PET-OMat-S (machine-learned potential) gives MgIn2Si2 (#99) (remark: without LO-TO splitting) a highest phonon wavenumber at q = 0 (without LO–TO splitting) of 359 cm^-1.